First-principles data

Compound & Symmetry & System & lab value & Theory & Remark & Result \\
\hline
ordered Sb$_2$S$_{1.5}$Te$_{1.5}$ & - & germanium-for-antimony substitution (Ge$_{Sb}$) (next to 1 S) in a sheet, substituted fraction x = 1/8 & - & DFT (PBE) & - & lattice parameter a 4.059 Å; unit-cell parameter b 7.236 Å; thickness t measured between outermost atomic centres 7.472 Å; avg. dopant–NN distance 2.362 Å; relative change in area per atom -0.979 % \\
Fe3Co2Ni & P2/m & - & - & DFT (r2SCAN) & - & average DOS within approximately ±0.4 eV of the Fermi level 0.688 states/eV per atom; spin polarisation in the vicinity of the Fermi level -61.16 %; max. atomic spin moment m$_s$ 3.097 μB \\
orthorhombic ordered Si$_{1.5}$Ge$_{0.5}$C & #44 & nitrogen-for-carbon substitution (N$_{C}$), N doping level: 25% & - & r2SCAN+rVV10 & - & average DOS within approximately ±0.4 eV of the Fermi level 0.139 states/eV per atom \\
hcp cobalt & #194 & (0001) surface plane, 6.0 Å thick film & Co (β (HCP), P63/mmc): mean surface energy 2.1 J/m² & DFT (PBE) & - & surface energy γ 2.15 J/m2 \\
BiP$_2$V$_3$C$_6$ & - & 2D form & - & HSEsol & doubtful: it includes the strain energy of another functional's geometry & mixing energy relative to isostructural BiVC$_2$ and PVC$_2$ sheets -93.99 meV atom⁻¹ \\
TlGaTe2 & I4/mcm & (101) surface, 5.3 Å film & - & HSE06@PBE & - & calculated min. direct gap 1.181 eV \\
tetragonal Zn$_8$Se$_3$STe$_4$ & #119 & - & - & DFT (PBEsol) & - & density ρ 5.477 g cm⁻³; mean distance to the closest neighbouring atom 2.470 Å; lattice parameter a 8.247 Å; c-axis length 11.61 Å; average distance from Se to its 4 nearest neighbors 2.473 Å; average distance from S to its 4 nearest neighbors 2.387 Å \\
monoclinic ordered Sn$_{0.5}$Ge$_{0.5}$O$_2$ & #14 & (001) surface plane, 4.9 Å thick film & - & DFT (PBEsol) & - & valence band maximum below the vacuum level 7.39 eV \\
GeSi2N4 & P21/m & neutral Si-on-Ge antisite, 28-atom cell, from the pure elements & - & DFT (PBEsol) & - & formation energy E$_f$ -2.45 eV \\
rhombohedral zinc thiogallate & #166 & 2D form, thickness of 2 layers & - & revPBE+D3(BJ) & - & valence band maximum below the vacuum level 5.16 eV \\
NiPtO4 & P2/m & sheet, 1 layer & - & r2SCAN+rVV10 & - & calculated bandgap 0.73 eV \\
monoclinic Ga$_5$Al$_2$As$_7$ & #8 & neutral gallium vacancy (V$_{Ga}$) (site 4 of 5), 42-atom supercell & - & DFT (PBE) & - & net spin magnetisation per cell 1 μB; max. atomic spin moment m$_s$ 0.100 μB \\
orthorhombic Ni$_2$CuSn & #63 & (001) surface plane, 6.5 Å thick film & - & DFT-LDA & - & calculated bandgap 0.00 eV \\
WTiC$_2$ & - & (11$\bar{2}$0) surface slab, t$_{film}$ ≈ 8 Å, surface ∥ parent {110}_cubic, outermost Ti → Zr & - & DFT (PBE) & - & workfunction 3.60 eV \\
IrPtSi2 & P21/m & (010) surface, 7.2 Å film & - & DFT (PBE) & - & average DOS within approximately ±0.2 eV of the Fermi level 0.431 states/eV per atom \\
rutile hafnia & #136 & (001) surface plane, 8.0 Å thick film & - & DFT-LDA & doubtful: it includes the strain energy of another functional's geometry & surface energy γ 2.52 J/m2 \\
ScGa2AlO6 & Cm & neutral O vacancy (next to 1 Ga), 30-atom cell, from the pure elements & - & SevenNet-l3i5 (machine-learned potential) & - & formation energy E$_f$ 4.78 eV \\
tetragonal KNaGa$_3$ & #139 & - & - & DFT-LDA & - & enthalpy of formation -0.14 eV per atom \\
rhombohedral Li$_2$BiAsO$_6$ & #146 & neutral lithium on the arsenic site (Li$_{As}$), 40-atom supercell & - & DFT (PBE) & - & mean radial displacement of the defect's first coordination shell (positive outward) 0.087 Å; maximum host-atom displacement Δr$_{max}$ 0.374 Å \\
Ni2Au & C2/m & - & - & MACE-MPA-0 (machine-learned potential) & - & lowest ω$_{opt}$(Γ) (< 0 if imaginary) 53.46 cm⁻¹ \\
trigonal InGaBAs$_3$ & #156 & (11$\bar{2}$0) surface plane, 3.9 Å thick film & - & DFT (PBEsol) & - & CBM depth below vacuum 3.93 eV \\
rhombohedral ordered PbSe$_{0.5}$Te$_{0.5}$ & #166 & - & - & DFT (PBEsol) & - & enthalpy of formation -0.45 eV per atom \\
NbWS3Te & P3m1 & neutral W vacancy, under +0.8% of biaxial strain in the (0001) plane (on the ordered crystal's own axes), 24-atom cell, from the pure elements & - & DFT-LDA & doubtful: it includes the strain energy of another functional's geometry & formation energy E$_f$ 3.46 eV \\
trigonal CdHg$_2$S$_3$ & #156 & - & - & TPSS & doubtful: so small a gap may close between the k-points & calculated bandgap 0.10 eV \\